transition-state theory on optB88-vdW//r2SCAN+rVV10 predicts that the reaction WF6 → WF5* + F* at a full inhibitor layer of acetic acid (bound by AcOH + OH* → C2H3O2* + H2O; 3.4 per nm²) on amorphous SiO2 with 4.1 OH per nm² (1.45 nm² cell, gas at 10 Pa) (remark: not checked against measurements; one patch of a glass that a learned potential made; other bonds change too; the product can fall back, so it assumes a further step that takes 1 s; the slab has a lower form; with estimated vibrations) has a lg(r_net / s⁻¹) per site, competing pathways excluded, T = 250 °C of -11.8, a lg(r_net / s⁻¹) per site, competing pathways excluded, T = 400 °C of -12.3 and a lg(r_net / s⁻¹) per site, competing pathways excluded, T = 550 °C of -12.7.